First-principles data

| crystal | space group | system | theory | remark | ionization energy (IE) calculated with a semilocal XC functional [eV] | E_vac − E_CBM (semilocal DFT) [eV] |
|---|---|---|---|---|---|---|
| Hg2(S2)(SO4) | P21/m | (001) surface | r²SCAN+rVV10 | the crystal distorts in a learned potential | 8.14 | 5.90 |